Simulation summary

Sr2CoTaO6 (Fm-3m), Rb substituting for Sr, 1 in 8 | PBEsol (remark: doubtful: two programs disagree under PBEsol) | total magnetization of the cell 0.334 μ_B
TaNbSe8 (P422), (100) surface, 11.8 Å film | r2SCAN | mean nearest-neighbor separation 2.579 Å | z_max − z_min of the slab's atomic positions 9.806 Å | smallest interatomic separation 2.479 Å
La₅Pt₂Sn (Fmmm), Y(La) center (3-fold site), on 1 of 20 sublattice sites | HSE06 (remark: doubtful: it includes the strain energy of another functional's geometry) | substitutional energy -0.09 eV
C15 TiCr₂ | HISS | density of states within about 0.4 eV of the Fermi energy 0.360 states/eV per atom
Tl₂ZrBr₆ (R3̄), two-dimensional structure, layer count 3 | mTASK | electron affinity (EA) 3.27 eV
Pb₂CdSnTe₄ (P4mm), Bi(Te) center (next to 1 Cd, 1 Pb and 4 Sn), on 1 of 16 sublattice sites | MACE-MPA-0 (machine-learned potential) | substitutional energy 0.93 eV
Nb₄W₃ (R3̄m), (0001) surface, 19.4 Å thin film | PBEsol (remark: doubtful) | density of states within about 0.2 eV of the Fermi energy 0.697 states/eV per atom
orthorhombic chromium monoboride, (100) surface, 5.8 Å thin film | HISS | calculated electronic band gap 0.00 eV [lab value: bulk CrB (orthorhombic, Bf type, Cmcm): band gap = 0 eV (metallic, no gap)]
LaY₂AlC (P4/mmm) | r2SCAN | density of states within about 0.4 eV of the Fermi energy 0.466 states/eV per atom
Bi6MoO12 (R-3), Ge substituting for Bi, 1 in 18 | r2SCAN+D3(BJ) | total magnetization of the cell 1 μ_B | maximum site-projected spin moment 0.483 μ_B
Y₄ScP₅ (I4/m), neutral Liᵢ center, 30-atom host supercell, chemical potentials taken from the elemental phases | PBEsol | energy of formation 0.39 eV
BaAu2O2 (Fddd), La substituting for Ba, 1 in 6 | r2SCAN | length of lattice vector a 8.618 Å | lattice parameter b 8.541 Å | c 10.40 Å | mean dopant-site bond length (CN = 2) 2.422 Å | ΔV/V (per-atom volumes) -0.063 %
CaBi₂O₄ (R3̄m) | LDA | stiffness matrix element C44 -0.19 GPa
PtCuGa4 (P4/mmm), (101) surface, 10.1 Å film | PBEsol | surface energy per unit area 1.06 J m⁻²
wurtzite gallium(III) phosphide, Se(Ga) center, Se doping level: 4.17% | r2SCAN | length of lattice vector a 3.857 Å | c 6.365 Å | mean dopant-site bond length (CN = 4) 2.586 Å | ΔV/V (per-atom volumes) 1.206 %
TaRu, (010)-oriented slab, thickness t ≈ 10 Å | HSE12s | density of states within about 0.2 eV of the Fermi energy 0.545 states/eV per atom
In₂SeS (Imm2), two-dimensional structure, layer count 2 | rVV10 | energy of cleavage 0.32 J m⁻²
GaAlNP (Pmn2₁), Mn(Al) center, Mn doping level: 25% | PBEsol+DMFT | maximum PM-phase persistent d-shell moment 4.062 μ_B | largest instantaneous d-shell magnetic moment 4.188 μ_B
Mo₂Ru₃Co₃ (P6̄m2), neutral V(Co) center, 24-atom host supercell, chemical potentials taken from the elemental phases | rMS-RPBEl (remark: doubtful: it includes the strain energy of another functional's geometry) | energy of formation 2.44 eV
NbGa (I4₁/amd), (001) surface, 9.8 Å thin film | PBEsol (remark: doubtful) | electron work function 4.11 eV
1T-tantalum carbosulfide, two-dimensional structure, layer count 2 | r2SCAN+rVV10 | electron work function 5.54 eV
ScIBr (P2₁/m), S(Br) center, on 1 of 8 sublattice sites | MS-PBEl (remark: doubtful: it includes the strain energy of another functional's geometry) | substitutional energy -1.17 eV
Hf₃ZrPd₂ (P4mm), neutral Zr(Hf) center (next to 5 Hf, 4 Pd and 4 Zr), 24-atom host supercell, chemical potentials taken from the elemental phases | PBEsol | energy of formation 0.05 eV
CaRh2GaSi (I4mm) | SevenNet-l3i5 (machine-learned potential) | stiffness matrix element C44 34.25 GPa | Hill-averaged Poisson ratio 0.347 | speed of sound (longitudinal, polycrystalline) 4.935 km s⁻¹ | S-wave velocity of the polycrystalline material 2.388 km s⁻¹ | elastic Debye temperature θ_D 306.2 K
TiNi₄Al₅ (P4/mmm), (101) surface, 11.2 Å thin film | PBEsol | density of states within about 0.2 eV of the Fermi energy 0.652 states/eV per atom
SrScAgTe₃ (P2₁/m), (010) surface, 8.5 Å thin film | HSE06 | mean nearest-neighbor separation 2.847 Å | z_max − z_min of the slab's atomic positions 8.177 Å | smallest interatomic separation 2.718 Å
Ga6PAs2Sb3 (P3m1), neutral H interstitial, 36-atom cell | HSE06 (remark: doubtful) | total magnetization of the cell 0.500 μ_B | maximum site-projected spin moment 0.034 μ_B
B₆AlInSb₆As₂ (Fmm2) | optPBE-vdW | atomic volume 20.6 Å³/atom
Mg4La5Al (P4/mmm) | PBEsol | enthalpy of formation -0.14 eV atom⁻¹
orthorhombic ZnSiN2 (Pna21), Sb substituting for N (site 2 of 2), 1 in 16 | RS-DDH | calculated largest E_g near the Fermi energy 3.061 eV | calculated gap between the highest occupied and lowest unoccupied levels 3.061 eV
Th₂S₂SeH₂, As(Se) center in a sheet, on 1 of 4 sublattice sites | r2SCAN | length of lattice vector a 4.052 Å | geometric thickness (center to center of the outermost atoms) 7.237 Å | mean dopant-site bond length (CN = 12) 3.087 Å | relative change in area per atom 0.939 %
Mg₂Ti₄CN (P3̄m1), P(C) center, on 1 of 4 sublattice sites | HSE06 | substitutional energy 0.84 eV